{"formula": "NbMo3", "sg": "P4/mmm", "xc": "r2SCAN meta-GGA", "C13 [GPa]": 145.5, "C33 [GPa]": 453.1, "C44 [GPa]": 86.06, "isotropically averaged Drude plasma energy [eV]": 7.642, "ωp (basal plane) [eV]": 7.674, "free-carrier plasma energy in the c direction [eV]": 7.579}
{"formula": "hexagonal lutetium", "sg": "#194", "expt.": "C13 28 GPa (single crystal), C33 80.9 GPa (single crystal), C44 26.79 GPa (hcp, single crystal, 300 K, adiabatic)", "xc": "DFT (PBEsol)", "C13 [GPa]": 23.49, "C33 [GPa]": 101.6, "C44 [GPa]": 34.66, "isotropically averaged Drude plasma energy [eV]": 4.393, "ωp (basal plane) [eV]": 3.721, "free-carrier plasma energy in the c direction [eV]": 5.495}
{"formula": "rhombohedral calcium cyanamide", "sg": "#166", "case": "(0001) plane strained biaxially by -0.8%", "xc": "DFT (PBEsol)", "C13 [GPa]": 59.73, "C33 [GPa]": 222.5, "C44 [GPa]": 6.17, "E(ε) − E(0) [meV per atom]": 0.760, "avg. in-plane stress (+ = tension) [GPa]": -0.909, "Poisson's ratio νH in the Hill approximation": 0.386}
{"formula": "trigonal calcium magnesium nitride", "sg": "#164", "xc": "DFT (PBEsol)", "C13 [GPa]": 56.02, "C33 [GPa]": 175.1, "C44 [GPa]": 92.98, "Poisson's ratio νH in the Hill approximation": 0.210, "vL (polycrystal) [km/s]": 8.430, "transverse wave speed cT in a polycrystalline solid [km/s]": 5.109}